the gas-phase reaction TiHCl3 → TiCl3 + H was studied in CCSD(T)//PBE0-D3(BJ) (remark: not checked against measurements), where its BDE at 298 K equals 220.5 kJ mol⁻¹.
Within r2SCAN-D4//PBE0-D3(BJ), the gas-phase reaction Mn(iPrCp)2 → Mn(iPrCp) + iPrCp (remark: not checked against measurements; the functionals disagree widely; a ground state's spin is unsure) is found to have a BDE at 298 K of 294.3 kJ mol⁻¹.
the gas-phase reaction V(NHMe)4 → V(NHMe)3 + NHMe was studied in PBE0-D3(BJ) (remark: not checked against measurements), where its BDE at 298 K equals 298.4 kJ mol⁻¹ and its reaction entropy change at 298 K, 1 bar equals 203 J/(mol K).
Within ωB97M-V//PBE0-D3(BJ), the gas-phase reaction Hf(SH)4 → Hf(SH)3 + SH (remark: not checked against measurements) is found to have a BDE at 298 K of 397.3 kJ mol⁻¹, a reaction free energy at 298 K and 1 bar of 347 kJ mol⁻¹, a reaction free energy at 500 K and 1 bar of 313 kJ mol⁻¹ and a reaction free energy at 700 K and 1 bar of 278 kJ mol⁻¹.
the gas-phase reaction Pd(MeCp)2 → Pd(MeCp) + MeCp was studied in r2SCAN-D4//PBE0-D3(BJ) (remark: not checked against measurements; a ground state's spin is unsure), where its BDE at 298 K equals 257.0 kJ mol⁻¹.
Within PBE0-D3(BJ), the gas-phase reaction TeMe(iBu) → TeMe + iBu (remark: spin-orbit coupling is treated only roughly) is found to have a BDE at 298 K of 212.0 kJ mol⁻¹ and a reaction entropy change at 298 K, 1 bar of 176 J/(mol K).
Within ωB97M(2)//PBE0-D3(BJ), the gas-phase reaction SnH2(PH3) → SnH2 + PH3 (remark: not checked against measurements) is found to have a BDE at 298 K of 62.8 kJ mol⁻¹.
Within ωB97M-V//PBE0-D3(BJ), the gas-phase reaction As(SiMe3)3 → As(SiMe3)2 + SiMe3 is found to have a BDE at 298 K of 308.1 kJ mol⁻¹, a reaction free energy at 298 K and 1 bar of 245 kJ mol⁻¹, a reaction free energy at 500 K and 1 bar of 202 kJ mol⁻¹ and a reaction free energy at 700 K and 1 bar of 160 kJ mol⁻¹.
the gas-phase reaction MgCp2 → MgCp + Cp was studied in r2SCAN-D4//PBE0-D3(BJ) (remark: not checked against measurements), where its BDE at 298 K equals 326.4 kJ mol⁻¹.
Within r2SCAN-D4//PBE0-D3(BJ), the gas-phase reaction WCl5(OH) → WCl5 + OH (remark: not checked against measurements; spin-orbit coupling is treated only roughly) is found to have a BDE at 298 K of 301.6 kJ mol⁻¹.
Within ωB97M(2)//PBE0-D3(BJ), the gas-phase reaction Si(OMe)3(Me-amd) → Si(OMe)3 + Me-amd (Me-amd: N,N'-dimethylacetamidinato) (remark: not checked against measurements) is found to have a BDE at 298 K of 437.3 kJ mol⁻¹.
the gas-phase reaction AlEt3(NH2Me) → AlEt3 + MeNH2 was studied in CCSD(T)//PBE0-D3(BJ), where its BDE at 298 K equals 116.3 kJ mol⁻¹.
Within r2SCAN-D4//PBE0-D3(BJ), the gas-phase reaction B(CF3)Cl2 → B(CF3)Cl + Cl (remark: not checked against measurements) is found to have a BDE at 298 K of 498.7 kJ mol⁻¹.
Within r2SCAN-D4//PBE0-D3(BJ), the gas-phase reaction GaMe3(thf) → GaMe3 + THF (thf: tetrahydrofuran) (remark: this method missed its lab check) is found to have a BDE at 298 K of 60.8 kJ mol⁻¹.
the gas-phase reaction MoF3(OH)2 → MoF3(OH) + OH was studied in r2SCAN-D4//PBE0-D3(BJ) (remark: not checked against measurements), where its BDE at 298 K equals 360.0 kJ mol⁻¹.
the gas-phase reaction Sb(iPr)3 → Sb(iPr)2 + iPr was studied in ωB97M-V//PBE0-D3(BJ), where its BDE at 298 K equals 217.8 kJ mol⁻¹, its reaction free energy at 298 K and 1 bar equals 157 kJ mol⁻¹, its reaction free energy at 500 K and 1 bar equals 116 kJ mol⁻¹ and its reaction free energy at 700 K and 1 bar equals 75 kJ mol⁻¹.
the gas-phase reaction MgCp(SMe) → MgCp + SMe was studied in CCSD(T)//PBE0-D3(BJ) (remark: not checked against measurements), where its BDE at 298 K equals 315.6 kJ mol⁻¹.
Within ωB97M(2)//PBE0-D3(BJ), the gas-phase reaction WF6(PH3) → WF6 + PH3 (remark: this method missed its lab check; a ligand is only loosely held) is found to have a BDE at 298 K of 0.3 kJ mol⁻¹.
the gas-phase reaction ZnH(OtBu) → ZnH + OtBu was studied in ωB97M(2)//PBE0-D3(BJ) (remark: not checked against measurements), where its BDE at 298 K equals 383.6 kJ mol⁻¹.
the gas-phase reaction GaCl3(NCMe) → GaCl3 + MeCN (NCMe: acetonitrile) was studied in ωB97M(2)//PBE0-D3(BJ) (remark: this method missed its lab check), where its BDE at 298 K equals 86.8 kJ mol⁻¹.
the gas-phase reaction VCl3(NEt2) → VCl3 + NEt2 was studied in ωB97M-V//PBE0-D3(BJ) (remark: not checked against measurements; unsure, as CCSD(T) disagrees), where its BDE at 298 K equals 245.6 kJ mol⁻¹, its reaction free energy at 298 K and 1 bar equals 190 kJ mol⁻¹, its reaction free energy at 500 K and 1 bar equals 151 kJ mol⁻¹ and its reaction free energy at 700 K and 1 bar equals 114 kJ mol⁻¹.
the gas-phase reaction Hf(NMe2)3(OEt) → Hf(NMe2)2(OEt) + NMe2 was studied in ωB97M(2)//PBE0-D3(BJ) (remark: not checked against measurements), where its BDE at 298 K equals 394.0 kJ mol⁻¹.
the gas-phase reaction Nb(NtBu)Me3 → Nb(NtBu)Me2 + Me was studied in ωB97M(2)//PBE0-D3(BJ) (remark: not checked against measurements), where its BDE at 298 K equals 308.6 kJ mol⁻¹.
Within ωB97M-V//PBE0-D3(BJ), the gas-phase reaction SnMe3(nBu) → SnMe3 + nBu is found to have a BDE at 298 K of 278.6 kJ mol⁻¹, a reaction free energy at 298 K and 1 bar of 222 kJ mol⁻¹, a reaction free energy at 500 K and 1 bar of 182 kJ mol⁻¹ and a reaction free energy at 700 K and 1 bar of 142 kJ mol⁻¹.
Within CCSD(T)//PBE0-D3(BJ), the gas-phase reaction TaFCl4 → TaFCl3 + Cl is found to have a BDE at 298 K of 368.9 kJ mol⁻¹.
the gas-phase reaction MoCl4(thf)2 → MoCl4(thf) + THF (thf: tetrahydrofuran) was studied in PBE0-D3(BJ) (remark: this method missed its lab check), where its BDE at 298 K equals 67.1 kJ mol⁻¹ and its reaction entropy change at 298 K, 1 bar equals 209 J/(mol K).
Within r2SCAN-D4//PBE0-D3(BJ), the gas-phase reaction ZrCl4(NH3) → ZrCl4 + NH3 (remark: not checked against measurements) is found to have a BDE at 298 K of 89.6 kJ mol⁻¹.
the gas-phase reaction AlF3(PH3) → AlF3 + PH3 was studied in PBE0-D3(BJ) (remark: this method missed its lab check), where its BDE at 298 K equals 88.3 kJ mol⁻¹ and its reaction entropy change at 298 K, 1 bar equals 131 J/(mol K).
Within ωB97M(2)//PBE0-D3(BJ), the gas-phase reaction ZnMe(NEt2) → ZnMe + NEt2 (remark: not checked against measurements) is found to have a BDE at 298 K of 309.8 kJ mol⁻¹.
Within PBE0-D3(BJ), the gas-phase reaction GeMe3(OEt) → GeMe3 + OEt (remark: not checked against measurements) is found to have a BDE at 298 K of 369.0 kJ mol⁻¹ and a reaction entropy change at 298 K, 1 bar of 184 J/(mol K).
the gas-phase reaction MnCl(CO)5 → MnCl(CO)4 + CO was studied in ωB97M(2)//PBE0-D3(BJ) (remark: this method missed its lab check), where its BDE at 298 K equals 130.8 kJ mol⁻¹.
Within CCSD(T)//PBE0-D3(BJ), the gas-phase reaction SiMe3(OH) → SiMe3 + OH (remark: not checked against measurements) is found to have a BDE at 298 K of 545.2 kJ mol⁻¹.